DFT results

DFT-PBE predicts that ordered Zr0.6Ti0.4N (R-3m) has an electronic density of states near the Fermi level (within about 0.4 eV) of 0.383 states/eV per atom.